compound & symmetry & method & volume [Å³ per atom] \\
\hline
Ta$_{11}$IrSi$_{24}$ & C2 & r2SCAN & 14.3 \\
CuPS & Pnma & r2SCAN & 17.3 \\